h-boron nitride, silicon–oxygen defect pair (Si_B–O_N), at the measured lattice, charge -1, spin 1/2, about C1 symmetry, nucleus: B with 3 N at 1.42 to 1.46 Å, 2.58 Å from the atom with the most spin by DFT-HSE06 (remark: this charge is never the stable one; in a test radical the isotropic part was over 25% off the all-electron value) -> A(¹¹B) principal value (smallest in magnitude) 5.97 MHz, intermediate-magnitude principal value of A(¹¹B) 7.01 MHz, principal ¹¹B hyperfine coupling constant with the largest absolute value 8.61 MHz, core-polarization contribution to the ¹¹B isotropic hyperfine coupling constant -0.16 MHz